transition-state theory on r2SCAN+rVV10 run on α-cristobalite SiO2(101) with 4.9 single silanols per nm², reaction Al-O-H* + GaMe3 → Al-O-GaMe2* + CH4 (next cycle's ligand exchange; following O-H* + AlMe3 → O-AlMe2* + CH4 and then O-AlMe2* + H2O → O-AlMe(OH)* + CH4 and then O-AlMe(OH)* + H2O → O-Al(OH)2* + CH4; the grafted Al is bonded to one O and one OH of the surface), 1.63 nm² cell (remark: this method missed its lab check on barriers; the reference surface relaxed to a lower form; the starting fragment isn't quite the equation's) finished: log10 of the rate constant of crossing the barrier in s⁻¹ (from the adsorbed state, 100 °C) = 8.2, log10 of the rate constant of crossing the barrier in s⁻¹ (from the adsorbed state, 200 °C) = 9.4, log10 of the rate constant of crossing the barrier in s⁻¹ (from the adsorbed state, 300 °C) = 10.1, log10 of the rate constant of crossing the barrier in s⁻¹ (from the adsorbed state, 400 °C) = 10.7